| formula | case | method | remark | zero-field splitting D (spin-spin part only) [MHz] | size of the zero-field splitting E (spin-spin part only) [MHz] |
|---|---|---|---|---|---|
| 4H-SiC | pair made of a silicon vacancy and antisite carbon on the silicon sublattice (V_Si–C_Si), 4H polytype, charge -2, spin 1, on the hexagonal site of Si and the quasi-cubic site of Si, about C1 symmetry | DD-PBE0 on HSE06 geometries | such values missed their lab check; not corrected for spin contamination; D's sign means little | 2228 | 683 |